According to optB88-vdW//rev-vdW-DF2, the reaction Ti(CH3)2Cp2* → Ti(CH3)Cp2* + CH3* on Si-terminated C54-TiSi2(111) (remark: this method puts whole depositions too far uphill) has a reaction energy relative to isolated adsorbed species, without coadsorbate interactions of -0.74 eV.